Q: What does HSE06 hybrid DFT give for K$_2$MgH$_4$ in No. 139?
A: The formation enthalpy is -0.29 eV/atom.

Q: What does r2SCAN+U give for Pr$_2$Cu$_2$O$_5$ in No. 55?
A: The formation enthalpy is -2.38 eV/atom.

Task: estimate the r2SCAN+rVV10 result for LiLuMg12Se13S in P3m1.
Answer: formation enthalpy -1.53 eV/atom

Q: What does r2SCAN meta-GGA give for kamiokite (Fe$_2$Mo$_3$O$_8$)?
A: The formation enthalpy is -1.89 eV/atom.

Q: What does r2SCAN+rVV10 give for ordered HgAs$_{0.5}$P$_{1.5}$ in No. 7?
A: The formation enthalpy is 0.03 eV/atom.

Q: What does r2SCAN meta-GGA give for CdV$_4$O$_{11}$ in No. 12?
A: The formation enthalpy is -2.35 eV/atom.

Q: What does r2SCAN meta-GGA give for Cu$_4$Si in No. 87?
A: The formation enthalpy is -0.05 eV/atom.

Task: estimate the HSE06 hybrid DFT result for Mg$_2$AsI$_5$Br$_2$ in No. 2.
Answer: formation enthalpy -0.91 eV/atom